At the DFT-LDA level, rhombohedral Mg2SiGeSe6 (space group R3) shows a mixing enthalpy with respect to R-3 MgGeSe3 and R-3 MgSiSe3 of 0.855 meV/atom.